Task: estimate the r2SCAN+rVV10 result for P42/nmc tetragonal Hf0.5Zr0.5O2 containing 12.5% yttrium and 12.5% tantalum on the metal sites (zero stress, one Hf12Zr12Y4Ta4O64 special quasirandom structure (SQS)).
Answer: effective coordination number of Ta 4.9, mean bond length of tantalum atoms 1.952 Å, effective coordination number of O 3.2 and mean bond length of oxygen atoms 2.133 Å

Task: estimate the r2SCAN+rVV10 result for (Ga, Ta) co-doped monoclinic Hf0.5Zr0.5O2 (P21/c) with 12.5% Ga and 12.5% Ta on the cation sites (zero stress, one Hf12Zr12Ga4Ta4O64 special quasirandom structure (SQS)).
Answer: effective coordination number of Ta 6.4, mean bond length of tantalum atoms 2.031 Å, effective coordination number of O 3.3 and mean bond length of oxygen atoms 2.097 Å

Q: What does r2SCAN+rVV10 give for the anatase polymorph of TiO2 with 4 Ga and 4 Ta incorporated substitutionally at Ti sites for every 8 formula units (energetically most favorable arrangement found, stress-free cell (P2/c)) (remark: not checked against measurements)?
A: The effective coordination number of Ta is 5.9, the maximum displacement d_max of Ta from its ideal site is 0.06 Å and the maximum displacement d_max of O from its ideal site is 0.05 Å.

Task: estimate the r2SCAN+rVV10 result for orthorhombic antipolar Hf0.5Zr0.5O2 (space group No. 61, Pbca) containing aluminum on 3.12% and tantalum on 3.12% of its cation sites (zero stress, one Hf15Zr15AlTaO64 special quasirandom structure (SQS)).
Answer: effective coordination number of Ta 6.7, mean bond length of tantalum atoms 2.047 Å, effective coordination number of O 3.4 and mean bond length of oxygen atoms 2.129 Å

Task: estimate the r2SCAN+rVV10 result for the perovskite compound NaTaO3 (orthorhombic Pnma film, (001) epitaxy, isotropic in-plane strain 0%) (remark: not checked against measurements).
Answer: effective coordination number of Ta 6, maximum displacement d_max of Ta from its ideal site 0.00 Å and maximum displacement d_max of O from its ideal site 0.43 Å

Task: estimate the r2SCAN+rVV10 result for tetragonal (P42/nmc) Hf0.5Zr0.5O2 with Ta on 3.12% of the cation sites and N on 1.56% of the anion sites (stress-free, one quasi-random Zr16Hf15TaO63N cell).
Answer: effective coordination number of Ta 4.6, mean bond length of tantalum atoms 1.958 Å, effective coordination number of Hf 6.6, mean bond length of hafnium atoms 2.137 Å, effective coordination number of Zr 6.7 and mean bond length of zirconium atoms 2.156 Å

Q: What does r2SCAN+rVV10 give for rutile-type TiO2 with 1 Sr and 2 Ta substituted on the Ti sublattice per 8-formula-unit cell (lowest-energy arrangement identified, zero stress, space group Cm (No. 8)) (remark: not checked against measurements)?
A: The effective coordination number of Ta is 5.4, the maximum displacement d_max of Ta from its ideal site is 0.25 Å, the avg. bond distance for Sr is 2.363 Å, the shortest bond distance involving strontium is 2.348 Å, the effective coordination number of Sr is 6 and the maximum displacement d_max of Sr from its ideal site is 0.08 Å.

Task: estimate the r2SCAN+rVV10 result for orthorhombic antipolar Hf0.5Zr0.5O2 (space group No. 61, Pbca) containing gadolinium on 12.5% and tantalum on 12.5% of its cation sites (zero stress, one Hf12Zr12Gd4Ta4O64 special quasirandom structure (SQS)).
Answer: effective coordination number of Ta 6.6, mean bond length of tantalum atoms 2.048 Å, effective coordination number of O 3.3 and mean bond length of oxygen atoms 2.137 Å